Simulation summary

Task: estimate the HSE06 result for a neutral missing oxygen atom (V_O) (site 4 of 4) in Ga4BaO7 (No. 15) (24-atom supercell, referenced to the pure elements).
Answer: formation energy 4.8 eV

Q: What does HISS give for the (100) Rh4Ir5 surface (No. 139) (t_film = 4.0 Å)?
A: The WF is 4.0 eV.